{"compound": "the reaction SiH4* → SiH3* + H* on Si-terminated tetragonal WSi2(112) precovered with 16.9 F per nm²", "system": "1.24 nm² cell", "method": "RPBE//rev-vdW-DF2", "remark": "the surface itself rearranges; the layer rearranges into a lower form than its reference; the layer rearranges into a higher form than its reference, and a lower one may exist; the layer has a lower arrangement that the search missed; may include a further rebuilding of the surface", "reverse activation barrier from the separately adsorbed products [eV]": 1.52}
{"compound": "reaction SiH3CH3* → CH3* + SiH3* on Co/Si-terminated CoSi(100) precovered with 1.9 (EtCp) per nm²", "system": "1.56 nm² cell", "method": "RPBE//rev-vdW-DF2", "reverse activation barrier from the separately adsorbed products [eV]": 1.03, "saddle-point energy with respect to the gaseous reactant [eV]": 0.73}
{"compound": "the reaction SiH2I2* → SiHI2* + H* on Si-terminated tetragonal MoSi2(112) precovered with 4.0 N(CH3)2 per nm²", "system": "1.24 nm² cell", "method": "r²SCAN+rVV10//rev-vdW-DF2", "remark": "the same calculation in rev-vdW-DF2 missed its lab check on clean surfaces' barriers; the surface itself rearranges", "reverse activation barrier from the separately adsorbed products [eV]": 1.13}
{"compound": "reaction Si3H8* → SiH3SiHSiH3* + H* on Si-terminated IrSi(011) (axes b < a < c) precovered with 8.9 Cl per nm²", "system": "1.57 nm² cell", "method": "rev-vdW-DF2", "remark": "this method missed its lab check on clean surfaces' barriers; the layer rearranges into a higher form than its reference, and a lower one may exist", "reverse activation barrier from the separately adsorbed products [eV]": 1.49}
{"compound": "surface reaction SiI3OCH3_ad → SiI2OCH3_ad + I_ad on Si-terminated NbSi2(10-12) in the presence of 11.7 coadsorbed O per nm²", "system": "1.53 nm² cell", "method": "optB88-vdW//rev-vdW-DF2", "remark": "the same calculation in rev-vdW-DF2 missed its lab check on clean surfaces' barriers; the surface itself rearranges; the layer rearranges into a lower form than its reference; the layer rearranges into a higher form than its reference, and a lower one may exist; the layer has a lower arrangement that the search missed; may include a further rebuilding of the surface", "reverse activation barrier from the separately adsorbed products [eV]": 1.72}